Computed values

crystal	symmetry	system	theory	remark	result
GeO$_8$P$_2$Sr	C2/m, #12	hole transport	HSE06 + spin-orbit coupling	-	thermoelectric power at 900 K and a carrier density of 1e+18 cm⁻³ 778 uV/K; thermoelectric power at 900 K and a carrier density of 1e+19 cm⁻³ 580 uV/K; thermoelectric power at 900 K and a carrier density of 1e+20 cm⁻³ 382 uV/K; thermoelectric power at 900 K and a carrier density of 1e+21 cm⁻³ 186 uV/K
TlClO3	R3m	holes	r²SCAN + spin-orbit coupling	-	thermoelectric power at 600 K and a carrier density of 1e+18 cm⁻³ 844 uV/K; thermoelectric power at 600 K and a carrier density of 1e+19 cm⁻³ 645 uV/K; thermoelectric power at 600 K and a carrier density of 1e+20 cm⁻³ 447 uV/K; thermoelectric power at 600 K and a carrier density of 1e+21 cm⁻³ 249 uV/K
inverse spinel Mg2SnO4	Imma	at 300 K	r²SCAN	-	median mean free path (MFP) of heat-conducting phonons 140 nm; median v$_g$ of heat-carrying phonons 4.0 km/s; thermal-conductivity-weighted median phonon lifetime 30 ps
zinc-blende GeSi	F-43m	holes	r²SCAN + spin-orbit coupling	The undoped crystal's own electrons and holes change the coefficient by 10 μV/K or more up to 10¹⁹ per cm³ at 900 K, and the second set's often at heavier doping and lower temperature too. Those values hang on the gap, and on giving electrons and holes the same relaxation time. r2SCAN usually makes a gap too narrow. HSE06 gives these bands a gap of 1.04 eV	thermoelectric power at 300 K and a carrier density of 1e+18 cm⁻³ 427 uV/K; thermoelectric power at 300 K and a carrier density of 1e+19 cm⁻³ 240 uV/K; thermoelectric power at 300 K and a carrier density of 1e+20 cm⁻³ 104 uV/K; thermoelectric power at 300 K and a carrier density of 1e+21 cm⁻³ 31 uV/K